Computed values

1. Si-O scission by HF with HCl (aqueous, SiO2 modeled as the cluster Si(OSiH3)(OH)2-OH), associative route in 1 M pre-associated etchant with 3 extra explicit solvent waters, an alternative to the lowest-lying route located: PBE0-D3(BJ)/SMD//B3LYP-D4 (remark: this method missed its lab check) free energy of activation ΔG_act (25 °C, max. rise from reactants or any prior minimum) 60.7 kJ mol⁻¹
2. Mo–O bond cleavage in MoO2(OH)-OMoO2OH (a cluster model of MoO3) by F⁻ in aqueous solution, with 6 extra explicit water molecules and 1 M etchant, route where the new group first attaches to the metal: r2SCAN-D4/SMD//B3LYP-D4 (remark: this method missed its lab check; rough, as its top isn't a saddle; the metal has fewer neighbors than in many solids, so may react far more easily than its film; the metal may hold too few waters; ωB97M-V's barriers on metals are below measured ones; forms with a further bridge, which can be much lower, were left out) free energy of activation ΔG_act (25 °C, max. rise from reactants or any prior minimum) 30.7 kJ mol⁻¹, base-10 logarithm of the per-bond Eyring rate in s⁻¹ at 25 °C and an etchant concentration of 1 mol L⁻¹ 7.4
3. aqueous cleavage of the Ge-O bond of Ge(OH)3-OSiH3 (a cluster model of SiGe's oxide) by oxalic acid, 3 additional explicit water molecules, 1 M etchant, associative mechanism: ωB97M-V/C-PCM//B3LYP-D4 (remark: this method missed its lab check) free energy of activation ΔG_act (25 °C, max. rise from reactants or any prior minimum) 61.0 kJ mol⁻¹, base-10 logarithm of the per-bond Eyring rate in s⁻¹ at 25 °C and an etchant concentration of 1 mol L⁻¹ 2.1
4. the aqueous cleavage of the B-O bond of B(OH)2-OSi(OH)3 (a cluster model of borosilicate glass) by HF, 4 further explicit waters, etchant at 1 mol/L, associative path: LC-ωPBE-D3(BJ)/SMD//B3LYP-D4 (remark: this method missed its lab check) free energy of activation ΔG_act (25 °C, max. rise from reactants or any prior minimum) 53.4 kJ mol⁻¹, base-10 logarithm of the per-bond Eyring rate in s⁻¹ at 25 °C and an etchant concentration of 1 mol L⁻¹ 3.4
5. Nb-N bond breaking at the oxidized surface of niobium nitride (modeled by the cluster NbO(OH)2-NHNbO(OH)2) by an aqueous F⁻ etchant, with 3 extra explicit water molecules and 1 M etchant, route where the new group first attaches to the metal: ωB97M-V/C-PCM//B3LYP-D4 (remark: this method missed its lab check; the metal has fewer neighbors than in many solids, so may react far more easily than its film; the metal may hold too few waters; ωB97M-V's barriers on metals are below measured ones; forms with a further bridge, which can be much lower, were left out) free energy of activation ΔG_act (25 °C, max. rise from reactants or any prior minimum) 16.1 kJ mol⁻¹, base-10 logarithm of the per-bond Eyring rate in s⁻¹ at 25 °C and an etchant concentration of 1 mol L⁻¹ 10.0
6. solution-phase oxidation by ClO⁻ of the Ge–Si linkage in GeH(SiH3)(OH)–SiH3 (a cluster mimicking SiGe, with water as solvent), 3 additional explicit water molecules, 1 M etchant, stepwise oxidation: PBE0-D3(BJ)/SMD//B3LYP-D4 (remark: this method missed its lab check; only the oxidant's O transfer was searched, and its Cl transfer may be much faster; ωB97M-V's barriers for Ge and SiGe are far above those from measured etch rates) free energy of activation ΔG_act (25 °C, max. rise from reactants or any prior minimum) 40.9 kJ mol⁻¹, base-10 logarithm of the per-bond Eyring rate in s⁻¹ at 25 °C and an etchant concentration of 1 mol L⁻¹ 5.6
7. H3PO4-assisted attack of water on SiF3-OZr(OH)3 (a cluster representing zirconium silicate) that breaks the Si–O bond in aqueous solution, 3 additional explicit water molecules, 1 M etchant, associative mechanism: ωB97M-V/C-PCM//B3LYP-D4 (remark: this method missed its lab check; the metal has fewer neighbors than in many solids, so may react far more easily than its film; the metal may hold too few waters; forms with a further bridge, which can be much lower, were left out) effective activation Gibbs energy at 25 °C (maximum rise above the lowest preceding minimum, reactants and off-path minima included) 36.8 kJ mol⁻¹, base-10 logarithm of the per-bond Eyring rate in s⁻¹ at 25 °C and an etchant concentration of 1 mol L⁻¹ 6.3
8. aqueous acid attack by H3O⁺ on cluster-modeled TiO2 (Ti(OH)3-OTi(OH)3) with hydrolytic Ti-O bond rupture, reactants plus 2 explicit H2O, etchant conc. 1 M, hydrolysis route: LC-ωPBE-D3(BJ)/SMD//B3LYP-D4 (remark: this method missed its lab check; the metal has fewer neighbors than in many solids, so may react far more easily than its film; the metal may hold too few waters; ωB97M-V's barriers on metals are below measured ones; forms with a further bridge, which can be much lower, were left out) free energy of activation ΔG_act (25 °C, max. rise from reactants or any prior minimum) 34.2 kJ mol⁻¹, base-10 logarithm of the per-bond Eyring rate in s⁻¹ at 25 °C and an etchant concentration of 1 mol L⁻¹ 6.8